Ag2Al6AsP3S4 (Pm)
functional: r²SCAN
shear modulus: 29 GPa
Young modulus: 78 GPa

Al2SbAs (P63mc, hexagonal)
functional: G0W0 with spin-orbit coupling
calculated bandgap: 1.20 eV

AcBiO2Te (I4mm, tetragonal)
functional: r2SCAN+rVV10
ΔH_f: -2.14 eV atom⁻¹

TmCoGa5 (P4/mmm, tetragonal)
functional: r²SCAN
incompressibility: 100 GPa

Cs8Ta5V3N16 (P-43m), (110) surface
functional: r²SCAN
surface energy σ: 1.74 J/m^2

Fe3B4 (Immm, orthorhombic), (110) facet
functional: r²SCAN
surface energy σ: 2.08 J/m^2

Co7Ge2 (P21/m, monoclinic)
functional: r²SCAN
volumetric mass density: 9.16 g/cm³
E_compound − E_competing phases: 83 meV atom⁻¹
crystal binding energy relative to isolated atoms: 4.50 eV atom⁻¹
density of states at the Fermi energy: 0.73 per eV per atom

Be2B2O5 (Fdd2)
functional: r²SCAN
ΔH_f: -2.67 eV atom⁻¹

H6Si2C2O3 (P321, trigonal)
functional: HSE06+D3
calculated direct gap E_g^dir: 6.70 eV
volumetric mass density: 1.37 g/cm³
E_compound − E_competing phases: 41 meV atom⁻¹

NaCl-type CdS
functional: r²SCAN
volumetric mass density: 5.92 g/cm³
E_compound − E_competing phases: 80 meV atom⁻¹
crystal binding energy relative to isolated atoms: 2.74 eV atom⁻¹
experiment: CdS (P63mc): cohesive energy 538 kJ/mol (heats of formation); CdS (wurtzite, zincblende): density 4.82 g/cm³ (300 K)

Mo2GaN (P63/mmc)
functional: a learned potential, on a structure that the potential relaxed and DFT didn't
mean atomic volume of the structure optimised with a machine-learned potential and not with DFT: 12.65 Å³ per atom
ΔE_f with both energy and relaxation from an ML potential instead of DFT: -0.221 eV atom⁻¹
ΔE_MLIP vs. competing phases (MLIP-relaxed, not DFT-relaxed): 155 meV atom⁻¹

TbIrSi (Pnma, orthorhombic)
functional: r²SCAN
volumetric mass density: 11.69 g/cm³
E_compound − E_competing phases: -14 meV atom⁻¹
density of states at the Fermi energy: 0.36 per eV per atom

Ca8PbCu7F32 (Cmmm, orthorhombic)
functional: GGA-PBEsol
volumetric mass density: 4.23 g/cm³
E_compound − E_competing phases: 22 meV atom⁻¹

LiIrSi2 (Cmcm)
functional: r²SCAN
ΔH_f: -0.55 eV atom⁻¹

Mg3CdZn2As4 (P42mc)
functional: r²SCAN
atomic volume: 22.8 Å³ per atom

HfZrOs4Si2 (P4/mmm)
functional: r²SCAN
incompressibility: 267 GPa

NaLiMgSiTe4 (I-4, tetragonal)
functional: r²SCAN
atomic volume: 32.3 Å³ per atom

Cu3Sn (P-3m1, trigonal)
functional: r2SCAN+rVV10
volumetric mass density: 7.90 g/cm³
crystal binding energy relative to isolated atoms: 3.86 eV atom⁻¹
density of states at the Fermi energy: 0.376 per eV per atom
experiment: Cu3Sn (phase not stated): density 8.9 g/cm³ (298 K)

BiGaSe3 (Ama2, orthorhombic)
functional: r2SCAN+rVV10
volumetric mass density: 5.90 g/cm³
E_compound − E_competing phases: 35 meV atom⁻¹
crystal binding energy relative to isolated atoms: 3.25 eV atom⁻¹

Eu2Pt2O7 (Fd-3m)
functional: r²SCAN
atomic volume: 12.4 Å³ per atom

Ta4Rh9Pt7 (Pmm2, orthorhombic)
functional: r²SCAN
ΔH_f: -0.60 eV atom⁻¹

Na2YIr4Si4 (I4/mmm, tetragonal)
functional: r²SCAN
ΔH_f: -0.80 eV atom⁻¹

MgZnBe2Se4 (Pmn21, orthorhombic)
functional: r²SCAN
ΔH_f: -1.00 eV atom⁻¹

Gd12Al17Si3O45N3 (P1, triclinic)
functional: r²SCAN
volumetric mass density: 6.00 g/cm³
E_compound − E_competing phases: 26 meV atom⁻¹
crystal binding energy relative to isolated atoms: 6.67 eV atom⁻¹